First-principles data

With r²SCAN + spin-orbit coupling, we obtain for La3Ta2N5Se2 in I4/mmm (remark: The undoped crystal's own electrons and holes change the coefficient by 10 μV/K or more up to 10¹⁹ per cm³ at 600 K and up to 10²⁰ at 900 K, and the second set's often at heavier doping and lower temperature too. Those values, of which some even have their sign reversed, hang on the gap, and on giving electrons and holes the same relaxation time. r2SCAN usually makes a gap too narrow. HSE06 gives these bands a gap of 0.72 eV) a undoped carriers of each sign (300 K) of 1.9e+16 per cm³, a undoped carriers of each sign (600 K) of 1.3e+18 per cm³ and a undoped carriers of each sign (900 K) of 7.7e+18 per cm³.
With r²SCAN + spin-orbit coupling, we obtain for Li2BaSi in Pmmn (remark: The undoped crystal's own electrons and holes change the coefficient by 10 μV/K or more up to 10²⁰ per cm³ at 300 K, up to 10²⁰ at 600 K and up to 10²⁰ at 900 K, and the second set's often at heavier doping and lower temperature too. Those values hang on the overlap, and on giving electrons and holes the same relaxation time. r2SCAN can close a real gap. HSE06 gives these bands no gap) a undoped carriers of each sign (300 K) of 1.1e+20 per cm³, a undoped carriers of each sign (600 K) of 1.5e+20 per cm³ and a undoped carriers of each sign (900 K) of 1.9e+20 per cm³.
Calculations on BiCuOTe in P4/nmm with HSE06 + spin-orbit coupling yield a undoped carriers of each sign (300 K) of 2.4e+17 per cm³, a undoped carriers of each sign (600 K) of 8.3e+18 per cm³ and a undoped carriers of each sign (900 K) of 3.8e+19 per cm³.
Calculations on chalcostibite CuSbS2 with r²SCAN + spin-orbit coupling (remark: The undoped crystal's own electrons and holes change the coefficient by 10 μV/K or more up to 10¹⁹ per cm³ at 900 K, and the second set's often at heavier doping and lower temperature too. Those values, of which some even have their sign reversed, hang on the gap, and on giving electrons and holes the same relaxation time. r2SCAN usually makes a gap too narrow. HSE06 gives these bands a gap of 1.60 eV) yield a undoped carriers of each sign (600 K) of 2.6e+16 per cm³ and a undoped carriers of each sign (900 K) of 1.2e+18 per cm³.
With r²SCAN + spin-orbit coupling, we obtain for HgSbAs in R3m (remark: The undoped crystal's own electrons and holes change the coefficient by 10 μV/K or more up to 10²¹ per cm³ at 300 K, up to 10²¹ at 600 K and up to 10²¹ at 900 K, and the second set's often at heavier doping and lower temperature too. Those values, of which some even have their sign reversed, hang on the overlap, and on giving electrons and holes the same relaxation time. r2SCAN can close a real gap. HSE06 gives these bands no gap) a undoped carriers of each sign (300 K) of 6.6e+20 per cm³, a undoped carriers of each sign (600 K) of 6.9e+20 per cm³ and a undoped carriers of each sign (900 K) of 7.3e+20 per cm³.
With r²SCAN + spin-orbit coupling, we obtain for Rb2S3 in Cmc21 a undoped carriers of each sign (900 K) of 1.7e+16 per cm³.
Calculations on Ba4PdO6 in R-3c with r²SCAN + spin-orbit coupling yield a undoped carriers of each sign (900 K) of 2.5e+16 per cm³.
Calculations on Ag2GeS3 in Cc with HSE06 + spin-orbit coupling yield a undoped carriers of each sign (900 K) of 4.9e+15 per cm³.
Calculations on ZrNiSn half-Heusler with r²SCAN + spin-orbit coupling (remark: The undoped crystal's own electrons and holes change the coefficient by 10 μV/K or more up to 10¹⁸ per cm³ at 600 K and up to 10²⁰ at 900 K, and the second set's often at heavier doping and lower temperature too. Those values, of which some even have their sign reversed, hang on the gap, and on giving electrons and holes the same relaxation time. HSE06 gives these bands a gap of 0.58 eV) yield a undoped carriers of each sign (300 K) of 6.3e+14 per cm³, a undoped carriers of each sign (600 K) of 6.5e+17 per cm³ and a undoped carriers of each sign (900 K) of 8.7e+18 per cm³.
Calculations on Cd4TeS3 in R3m with r²SCAN + spin-orbit coupling (remark: The undoped crystal's own electrons and holes change the coefficient by 10 μV/K or more up to 10¹⁹ per cm³ at 300 K, up to 10¹⁹ at 600 K and up to 10²⁰ at 900 K, and the second set's often at heavier doping and lower temperature too. Those values, of which some even have their sign reversed, hang on the gap, and on giving electrons and holes the same relaxation time. r2SCAN usually makes a gap too narrow. HSE06 gives these bands a gap of 0.37 eV) yield a undoped carriers of each sign (300 K) of 1.7e+18 per cm³, a undoped carriers of each sign (600 K) of 6.3e+18 per cm³ and a undoped carriers of each sign (900 K) of 1.3e+19 per cm³.
With r²SCAN + spin-orbit coupling, we obtain for SrPdPt2O6 in Cmmm (remark: The undoped crystal's own electrons and holes change the coefficient by 10 μV/K or more up to 10¹⁸ per cm³ at 300 K, up to 10²⁰ at 600 K and up to 10²⁰ at 900 K, and the second set's often at heavier doping and lower temperature too. Those values hang on the gap, and on giving electrons and holes the same relaxation time. r2SCAN usually makes a gap too narrow. HSE06 gives these bands a gap of 1.67 eV) a undoped carriers of each sign (300 K) of 8.3e+16 per cm³, a undoped carriers of each sign (600 K) of 1e+19 per cm³ and a undoped carriers of each sign (900 K) of 6.5e+19 per cm³.
Calculations on Ag2GeTe3 in Cc with r²SCAN + spin-orbit coupling (remark: The undoped crystal's own electrons and holes change the coefficient by 10 μV/K or more up to 10¹⁹ per cm³ at 300 K, up to 10¹⁹ at 600 K and up to 10²⁰ at 900 K, and the second set's often at heavier doping and lower temperature too. Those values, of which some even have their sign reversed, hang on the gap, and on giving electrons and holes the same relaxation time. r2SCAN usually makes a gap too narrow. HSE06 gives these bands a gap of 0.27 eV) yield a undoped carriers of each sign (300 K) of 6.6e+17 per cm³, a undoped carriers of each sign (600 K) of 7.6e+18 per cm³ and a undoped carriers of each sign (900 K) of 3.2e+19 per cm³.
Calculations on Sr4SbAsO in I4mm with HSE06 + spin-orbit coupling yield a undoped carriers of each sign (900 K) of 2.1e+15 per cm³.
With HSE06 + spin-orbit coupling, we obtain for Ga2AlTe3 in C2/m a undoped carriers of each sign (900 K) of 1.1e+15 per cm³.
With r²SCAN + spin-orbit coupling, we obtain for rock-salt YSb in Fm-3m (remark: The undoped crystal's own electrons and holes change the coefficient by 10 μV/K or more up to 10²¹ per cm³ at 300 K, up to 10²¹ at 600 K and up to 10²¹ at 900 K, and the second set's often at heavier doping and lower temperature too. Those values, of which some even have their sign reversed, hang on the overlap, and on giving electrons and holes the same relaxation time. r2SCAN can close a real gap. HSE06 gives these bands no gap) a undoped carriers of each sign (300 K) of 4.3e+20 per cm³, a undoped carriers of each sign (600 K) of 4.4e+20 per cm³ and a undoped carriers of each sign (900 K) of 4.7e+20 per cm³.
Calculations on Mg6Bi2AsN in Fm-3m with HSE06 + spin-orbit coupling yield a undoped carriers of each sign (300 K) of 6.5e+14 per cm³, a undoped carriers of each sign (600 K) of 1.1e+17 per cm³ and a undoped carriers of each sign (900 K) of 1.2e+18 per cm³.
With r²SCAN + spin-orbit coupling, we obtain for YVO2(SeO3)2 in Aem2 a undoped carriers of each sign (900 K) of 5.9e+16 per cm³.
Calculations on TaON in I41md with r²SCAN + spin-orbit coupling yield a undoped carriers of each sign (900 K) of 3.7e+14 per cm³.
With r²SCAN + spin-orbit coupling, we obtain for Cd4TeSe3 in Pmm2 (remark: The undoped crystal's own electrons and holes change the coefficient by 10 μV/K or more up to 10¹⁸ per cm³ at 900 K, and the second set's often at heavier doping and lower temperature too. Those values hang on the gap, and on giving electrons and holes the same relaxation time. r2SCAN usually makes a gap too narrow. HSE06 gives these bands a gap of 1.16 eV) a undoped carriers of each sign (600 K) of 6.9e+15 per cm³ and a undoped carriers of each sign (900 K) of 1.7e+17 per cm³.
Calculations on InGa3N4 in P-43m with r²SCAN + spin-orbit coupling yield a undoped carriers of each sign (900 K) of 1.2e+16 per cm³.
With r²SCAN + spin-orbit coupling, we obtain for SiAsSe3 in R-3 a undoped carriers of each sign (900 K) of 4.2e+16 per cm³.
Calculations on HgCd2Se2S in Cmc21 with HSE06 + spin-orbit coupling yield a undoped carriers of each sign (600 K) of 2.9e+14 per cm³ and a undoped carriers of each sign (900 K) of 2.2e+16 per cm³.
Calculations on Ba4Bi2O in P21/m with r²SCAN + spin-orbit coupling (remark: The undoped crystal's own electrons and holes change the coefficient by 10 μV/K or more up to 10¹⁸ per cm³ at 600 K and up to 10¹⁹ at 900 K, and the second set's often at heavier doping and lower temperature too. Those values hang on the gap, and on giving electrons and holes the same relaxation time. r2SCAN usually makes a gap too narrow. HSE06 gives these bands a gap of 0.61 eV) yield a undoped carriers of each sign (300 K) of 3.9e+13 per cm³, a undoped carriers of each sign (600 K) of 8.2e+16 per cm³ and a undoped carriers of each sign (900 K) of 1.7e+18 per cm³.
Calculations on YPtGe2 in Immm with r²SCAN + spin-orbit coupling (remark: The undoped crystal's own electrons and holes change the coefficient by 10 μV/K or more up to 10²¹ per cm³ at 300 K, up to 10²¹ at 600 K and up to 10²¹ at 900 K, and the second set's often at heavier doping and lower temperature too. Those values hang on the overlap, and on giving electrons and holes the same relaxation time. HSE06 gives these bands no gap) yield a undoped carriers of each sign (300 K) of 3.2e+21 per cm³, a undoped carriers of each sign (600 K) of 3.2e+21 per cm³ and a undoped carriers of each sign (900 K) of 3.3e+21 per cm³.
With r²SCAN + spin-orbit coupling, we obtain for MgTiIrGa in F-43m (remark: The undoped crystal's own electrons and holes change the coefficient by 10 μV/K or more up to 10¹⁸ per cm³ at 900 K, and the second set's often at heavier doping and lower temperature too. Those values hang on the gap, and on giving electrons and holes the same relaxation time. HSE06 gives these bands a gap of 1.49 eV) a undoped carriers of each sign (600 K) of 1e+16 per cm³ and a undoped carriers of each sign (900 K) of 9.6e+17 per cm³.
With HSE06 + spin-orbit coupling, we obtain for 3R-MoS2 in R3m a undoped carriers of each sign (900 K) of 2.5e+16 per cm³.
With r²SCAN + spin-orbit coupling, we obtain for Pt4SeS3 in P-4m2 (remark: The undoped crystal's own electrons and holes change the coefficient by 10 μV/K or more up to 10¹⁸ per cm³ at 600 K and up to 10¹⁹ at 900 K, and the second set's often at heavier doping and lower temperature too. Those values hang on the gap, and on giving electrons and holes the same relaxation time. r2SCAN usually makes a gap too narrow. HSE06 gives these bands a gap of 1.44 eV) a undoped carriers of each sign (300 K) of 9.9e+14 per cm³, a undoped carriers of each sign (600 K) of 6e+17 per cm³ and a undoped carriers of each sign (900 K) of 7.3e+18 per cm³.
Calculations on TbRuAsO in P4/nmm with r²SCAN + spin-orbit coupling (remark: The undoped crystal's own electrons and holes change the coefficient by 10 μV/K or more up to 10²¹ per cm³ at 300 K, up to 10²¹ at 600 K and up to 10²¹ at 900 K, and the second set's often at heavier doping and lower temperature too. Those values hang on the overlap, and on giving electrons and holes the same relaxation time. r2SCAN can close a real gap. In the DFT code and without spin-orbit coupling, HSE06 gives these bands no gap) yield a undoped carriers of each sign (300 K) of 2.2e+21 per cm³, a undoped carriers of each sign (600 K) of 2.3e+21 per cm³ and a undoped carriers of each sign (900 K) of 2.3e+21 per cm³.
Calculations on SrSn2As2 in R-3m with r²SCAN + spin-orbit coupling (remark: The undoped crystal's own electrons and holes change the coefficient by 10 μV/K or more up to 10¹⁹ per cm³ at 300 K, up to 10²⁰ at 600 K and up to 10²⁰ at 900 K, and the second set's often at heavier doping and lower temperature too. Those values, of which some even have their sign reversed, hang on the gap, and on giving electrons and holes the same relaxation time. r2SCAN usually makes a gap too narrow. HSE06 gives these bands a gap of 0.03 eV) yield a undoped carriers of each sign (300 K) of 4e+18 per cm³, a undoped carriers of each sign (600 K) of 2.2e+19 per cm³ and a undoped carriers of each sign (900 K) of 5.3e+19 per cm³.
Calculations on hexagonal ZrO with r²SCAN + spin-orbit coupling (remark: The undoped crystal's own electrons and holes change the coefficient by 10 μV/K or more up to 10²⁰ per cm³ at 300 K, up to 10²¹ at 600 K and up to 10²¹ at 900 K, and the second set's often at heavier doping and lower temperature too. Those values hang on the overlap, and on giving electrons and holes the same relaxation time. r2SCAN can close a real gap. HSE06 gives these bands no gap) yield a undoped carriers of each sign (300 K) of 7.9e+19 per cm³, a undoped carriers of each sign (600 K) of 9.6e+19 per cm³ and a undoped carriers of each sign (900 K) of 1.3e+20 per cm³.
Calculations on Ca2GaGeP in P21/m with r²SCAN + spin-orbit coupling (remark: The undoped crystal's own electrons and holes change the coefficient by 10 μV/K or more up to 10¹⁹ per cm³ at 300 K, up to 10¹⁹ at 600 K and up to 10²⁰ at 900 K, and the second set's often at heavier doping and lower temperature too. Those values hang on the gap, and on giving electrons and holes the same relaxation time. r2SCAN usually makes a gap too narrow. HSE06 gives these bands a gap of 0.34 eV) yield a undoped carriers of each sign (300 K) of 3.3e+18 per cm³, a undoped carriers of each sign (600 K) of 2.1e+19 per cm³ and a undoped carriers of each sign (900 K) of 5.3e+19 per cm³.
With HSE06 + spin-orbit coupling, we obtain for Hf2Se3S in P-3m1 a undoped carriers of each sign (600 K) of 2.6e+15 per cm³ and a undoped carriers of each sign (900 K) of 1.7e+17 per cm³.